First-principles data

r²SCAN+rVV10//rev-vdW-DF2 predicts that CHCHCHCO/Ru(0001) (remark: the same calculation in rev-vdW-DF2 missed its lab check) has a formation energy E_f with respect to gaseous CH₄, H₂O and H₂ of 3.72 eV.